Calculations on SnSi₅ [Cmc2₁, No. 36] with DFT (PBEsol) yield a bulk elastic modulus of 70 GPa.
With DFT (r2SCAN), we obtain for Sc7InN8 [I4/mmm] an effective mass of electrons of 0.28 m_0.
Calculations on HgAg₂GeS₃Te [Cm, No. 8] with DFT (PBEsol) yield a volume of 24.2 A^3/atom.
Calculations on NaKCsSb [P-3m1, No. 164] (under uniaxial strain of -4.5% in the [11-20] direction, other dimensions fixed) with DFT (r2SCAN) yield an E(ε) − E(0) of 8.373 meV/atom and an applied uniaxial stress (σ > 0 for tension) of -1.500 GPa.
Calculations on MoNiO₃ [R-3, No. 148] with v2-sregTM yield a mean density of states in a window of roughly ±0.2 eV centred on EF of 0.322 states/eV per atom, a degree of spin polarisation around EF of 65.42 % and a largest local spin magnetic moment μ_spin of 1.372 μ_B.
Calculations on Ga₂MgSc₃ [P4/mmm, No. 123] with hybrid DFT (HSE06) (remark: without LO-TO splitting) yield a top zone-centre optical mode of 270 cm⁻¹.
Calculations on NbAu₃S₃Te [R3m, No. 160] with HISS yield an elastic Debye temperature θD of 184.1 K.
Calculations on Au₃Ru [Pm-3m, No. 221] with r²SCAN+rVV10 (remark: doubtful) yield a mean density of states in a window of roughly ±0.2 eV centred on EF of 1.319 states/eV per atom.
With DFT (r2SCAN), we obtain for Al₉WMo₂ [Fmmm, No. 69] an enthalpy of formation of -0.25 eV per atom.
With DFT (PBEsol), we obtain for K3InP2 [Ibam] a min. optical phonon freq. at Γ (imag. as negative) of 52.87 cm⁻¹.
Calculations on CrVZr₂ [R-3m, No. 166] (same cell size and shape as Zr₂VMo) with rev-vdW-DF2 yield a net magnetization of 0.39 μB/atom.
With DFT (r2SCAN), we obtain for AgNO₃ [R-3c, No. 167] (remark: doubtful: it includes the strain energy of another functional's geometry) a relative energy vs. the R3c polymorph of -0.030 meV/atom.
Calculations on Sn₃TiS₅Se₃ [R3m, No. 160] with hybrid DFT (HSE06) yield an enthalpy of formation of -0.60 eV per atom.
Calculations on ZnPb₃STe₂Se [Pm, No. 6] with PET-OMAD-S (machine-learned potential) yield an enthalpy of formation of -0.38 eV per atom.
With DFT (PBEsol), we obtain for MoMgCl₆ [R-3, No. 148] a volume of 22.2 A^3/atom.
Calculations on Lu2Sc2S3O4 [Amm2] with DFT (r2SCAN) yield a hole eff. mass (directional harmonic avg.) of 0.765 m_0, an ω_max(Γ) of the simulation cell of 575.9 cm⁻¹ and an alloy formation enthalpy from the Amm2 parent compounds Lu₄S₃O₄ and Sc₄S₃O₄ of -1.531 meV/atom.
Calculations on Ag₂Au₄Ca [I4/mmm, No. 139] with hybrid DFT (HSE06) yield a mean density of states in a window of roughly ±0.2 eV centred on EF of 0.267 states/eV per atom.
With PBEsol+D3, we obtain for SnZnP₂ [P-4m2, No. 115] (+2% (001) biaxial strain) a calculated electronic band gap of 0.42 eV. In the lab, SnZnP2 (chalcopyrite, I-42d) shows a band gap of 1.45 eV (300 K, direct, undoped).
With DFT-LDA, we obtain for ordered Mg₀.₂Hg₀.₈O [I-4, No. 82] a volume of 15.8 A^3/atom.
With DFT (PBEsol), we obtain for V₃Ba₂O₉ [P2₁, No. 4] (under uniaxial strain of +2.25% in the [001] direction) a net magnetization of 0.07 μB/atom.
Calculations on Ti₂MgO₅ [Pmmn, No. 59] with WC yield an enthalpy of formation of -3.11 eV per atom. As measured, Ti2MgO5 (Cmcm) has a formation enthalpy of -2509.3 kJ/mol (298 K, solution calorimetry).
With MACE-MPA-0 (machine-learned potential), we obtain for W₃Nb₂C₂N₃ [P-6m2, No. 187] an elastic stiffness constant C44 of 76.32 GPa, a ν (Hill average) of 0.344, a polycrystalline longitudinal sound velocity of 6.100 km s⁻¹, a polycrystalline shear wave velocity of 2.975 km s⁻¹ and an elastic Debye temperature θD of 455.2 K.
Calculations on Bi₂BaTe₄ [R-3m, No. 166] with vdW-DF3-opt1 yield a calculated electronic band gap of 0.47 eV.
With DFT (r2SCAN), we obtain for Al₂W₂S₇O [Imm2, No. 44] a volume of 18.6 A^3/atom.